Mg4FeSTe4 [I-4]; mBEEF; mean density of states in a window of roughly ±0.2 eV centred on E_F 0.528 states/eV per atom; spin polarisation near the Fermi level -100 %; maximum spin magnetic moment on a single atom 3.427 μ_B
α-As, under an applied pressure of 2 GPa; r2SCAN+D3(BJ); a 3.745 angstrom; c 10.17 angstrom; crystallographic density D_x 6.040 g/cm3; average nearest-neighbor distance ⟨d_NN⟩ 2.506 angstrom; minimum first-shell distance around As 2.506 angstrom; longest As–X distance (X = first-shell neighbor) 2.506 angstrom; vs lab value: As (R-3m) at ambient pressure: a = 3.754, c = 10.52 Å; As (grey, trigonal, R-3m) at ambient pressure: density 5.73 g/cm³ (298 K)
Pb2MnNSb [P4/mmm]; PET-OMat-S (machine-learned potential) (remark: not the ground state); E_form 0.19 eV/atom
trigonal MgLaNi2Sn2 [P-3m1]; vdW-DF-cx; mean density of states in a window of roughly ±0.2 eV centred on E_F 0.641 states/eV per atom
trigonal TaNb2S3Se3 [P3m1]; r2SCAN+D3(BJ); mean density of states in a window of roughly ±0.2 eV centred on E_F 0.600 states/eV per atom
tetragonal In4AlP3Bi2 [I-4m2]; vdW-DF2; lowest ω_opt(Γ) (< 0 if imaginary) 26.23 cm-1
Ga2AlPAs2 [Imm2]; evGW0@PBEsol; calculated bandgap energy 2.04 eV
rhombohedral ScCuTe2 [R-3m]; SG4; mean density of states in a window of roughly ±0.2 eV centred on E_F 0.164 states/eV per atom; mean carrier speed at the Fermi energy 3.281 10⁵ m/s